DFT results

When monoclinic copper diphosphide (P2_1/c) (under uniaxial strain of +2.4% in the [010] direction) is calculated with GGA-PBEsol (remark: doubtful), the ε(0) is 18.0.

When spinel magnesium gallate ((001) in-plane biaxial strain of -3%) is calculated with GGA-PBEsol, the ε(0) is 9.9. As measured, unstrained MgGa2O4 (spinel, Fd-3m) has a static permittivity of 9.3 (maximum value among ceramics).